Q: What does HSE06 give for InGa₂N₂As [#44]?
A: The polycrystalline shear wave velocity is 2.920 km/s and the ΘD (elastic) is 386.5 K.

Q: What does HSE06 give for L12 ZrPt₃ [#221]?
A: The DOS near EF (about ±0.2 eV) is 0.103 states/eV per atom.

Task: estimate the MACE-MPA-0 (machine-learned potential) result for CaF2-type PtAl₂.
Answer: lowest ω_opt(Γ) (< 0 if imaginary) 223.8 1/cm

Task: estimate the AM05 result for SrCd₂Br₅Cl [#8] (remark: doubtful: it includes the strain energy of another functional's geometry).
Answer: formation energy per atom -1.32 eV/atom

Q: What does HSE06 give for MgZnSSe [Pmm2] (+2% biaxial strain in the (001) plane, other dimensions held)?
A: The calculated lowest direct band-gap energy E_dir is 3.001 eV, the energy relative to the unstrained structure is 6.859 meV atom⁻¹ and the direction-averaged in-plane stress σip (positive for tension) is 2.447 GPa.

Q: What does HSE06+D3(BJ) give for Zr3S5Te [P3m1]?
A: The DOS near EF (about ±0.2 eV) is 0.159 states/eV per atom, the shear modulus (VRH average) is 29.39 GPa, the aggregate Young's modulus Y (VRH) is 71.76 GPa, the elastic modulus C11 is 127.0 GPa, the elastic modulus C12 is 24.60 GPa and the elastic modulus C13 is 13.80 GPa.

Task: estimate the PBEsol result for NaIn₂Br₃ [#71] (remark: without LO-TO splitting).
Answer: ω_max(Γ) 149 1/cm

Task: estimate the PET-MAD-S 1.6 (machine-learned potential) result for Sn₃Se₄ [#55] (remark: doubtful: it relaxed to a cell whose proportions differ from the given one's by over 8%).
Answer: shear modulus (VRH average) 14.81 GPa, aggregate Young's modulus Y (VRH) 36.29 GPa, Voigt-Reuss-Hill Poisson ratio ν_VRH 0.225, isotropic aggregate VP 2.816 km/s, polycrystalline shear wave velocity 1.677 km/s and ΘD (elastic) 177.3 K

Q: What does PET-OMat-S (machine-learned potential) give for TiHf2B6 [P6/mmm]?
A: The formation energy per atom is -0.99 eV/atom.

Task: estimate the r2SCAN result for Ga4BSb5 [R3m].
Answer: formation energy per atom -0.02 eV/atom

Task: estimate the r2SCAN result for SnSiGe₂ [#6] ([010] axis strained uniaxially by -1%).
Answer: longest Si bond length in the first coordination shell 2.545 angstrom and average transverse strain 0.204 %

Task: estimate the PET-OMat-S (machine-learned potential) result for Ca2CoPtN [P4/mmm].
Answer: lowest ω_opt(Γ) (< 0 if imaginary) 55.04 1/cm